The initial uptake of tetrakis(dimethylamido)zirconium after the inhibitor (dimethylamino)trimethylsilane (100 Pa; a layer with a one-molecule gap in each cell wherever it stays) on bare TiN(100) versus hydroxylated monoclinic ZrO2(-111), with 4.5 bridging OH per nm² (precursor at 10 Pa) was studied in transition-state theory on r2SCAN+rVV10 (no better than guessing on published processes) (remark: this method missed its lab check on sticking probabilities; first steps on ideal surfaces, not a film's selectivity; this approach missed its lab check on selectivity), where its log10 of the uptake rate on TiN(100) over that on ZrO₂ at 150 °C equals 3.1.